DFT results

Q: What does DFT (r2SCAN) give for Li5AgIn2Al4Se12 (I-4)?
A: The heat of formation is -1.1 eV per atom.

Q: What does rev-vdW-DF2 give for cubic boron monosulfide (Fm-3m, #225)?
A: The heat of formation is 0.6 eV per atom.

Q: What does DFT (LDA) give for RuW3O8 (Immm)?
A: The heat of formation is -2.3 eV per atom.

Q: What does DFT (LDA) give for Cd2Hg2S3Te (Pc) (remark: doubtful: it includes the strain energy of another functional's geometry)?
A: The heat of formation is -0.4 eV per atom.

Q: What does MACE-MPA-0+D3(BJ) (machine-learned potential) give for monoclinic Cd3 O2 S2 Zn1 (C2, #5)?
A: The heat of formation is -1.0 eV per atom.

Task: estimate the DFT (r2SCAN) result for MgScSi2 (P4/mmm).
Answer: heat of formation -0.3 eV per atom

Task: estimate the DFT (PBEsol) result for tetragonal Ag1 Ca1 F4 (I4/mcm, #140).
Answer: heat of formation -2.5 eV per atom

Q: What does DFT (r2SCAN) give for cubic As1 Au1 Ba1 Sr1 (F-43m, #216)?
A: The heat of formation is -1.1 eV per atom.

Task: estimate the DFT (PBEsol) result for trigonal Be2 Hg1 S1 Se2 (P3m1, #156).
Answer: heat of formation -0.5 eV per atom

Q: What does DFT (PBEsol) give for cubic Ag1 Ir1 Pt1 Sc1 (F-43m, #216)?
A: The heat of formation is -0.4 eV per atom.

Q: What does DFT (PBEsol) give for rhombohedral Ge1 In2 S1 (R-3m, #166)?
A: The heat of formation is -0.2 eV per atom.

Task: estimate the PET-OMAD-S (machine-learned potential) result for hexagonal B4 Mg1 Y1 (P6/mmm, #191) (m/n superlattice, m = 1, n = 1).
Answer: heat of formation -0.3 eV per atom